First-principles data

At the r²SCAN level, a (101̄1) slab of NiCu (space group R3̄m, rhombohedral) (4.3 Å thick film) shows a magnetic moment per atom of 0.4 μB per atom.
At the r²SCAN level, a (100) slab of TmNi₂P₂ (space group I4/mmm, tetragonal) (3.8 Å thick film) shows a magnetic moment per atom of 0.3 μB per atom.